DFT results

compound  symmetry  case  experiment  method  result
SrPbO3  R-3c, no. 167  -  SrPbO3 (perovskite, Pnma): density 7.828 g/cm³ (from unit-cell volume)  HSE06  density ρ 7.781 g/cm³; mean nearest-neighbour (NN) spacing 2.216 Å; cell parameter a 5.959 Å; c-axis lattice parameter 14.27 Å; average nearest-neighbor distance at the 6-coordinate Pb site 2.152 Å
Cs2KInF4  Cm, no. 8  -  -  PBEsol  arithmetic mean of the Voigt and Reuss shear moduli 6.41 GPa; Young's modulus E in the Hill approximation 17.23 GPa; Poisson's ratio (Hill) 0.344; longitudinal wave speed c_L in a polycrystal 2.523 km/s; isotropic aggregate V_S 1.230 km/s
Sc2Ag2Cu2InGa  P-4m2, no. 115  -  -  r2SCAN  bulk elastic modulus 105 GPa
Ag2CoSiTe4  I-42m, no. 121  -  -  MACE-MPA-0 (machine-learned potential)  lowest q = 0 optical phonon frequency ν_opt (minus sign if imaginary) 47.51 cm⁻¹
Pd4Si  P4/nmm  +2.4% shear strain between [100] and [001]  -  PBEsol  N(E) within ~0.2 eV of E_F 0.393 states/eV per atom; total energy per atom referenced to zero strain 1.542 meV per atom; shear stress 1.376 GPa
TaCu5  P-62m  -  -  PET-OMat-S (machine-learned potential)  elastic stiffness coefficient c44 42.86 GPa; Poisson's ratio (Hill) 0.333; longitudinal wave speed c_L in a polycrystal 4.653 km/s; isotropic aggregate V_S 2.327 km/s; θ_D from elastic constants 331.4 K
ZrB  Pnma, no. 62  -  -  HSE06  bulk elastic modulus 190 GPa
KLaZr2O6  C2/m, no. 12  -  -  r2SCAN  m_e* 0.60 mₑ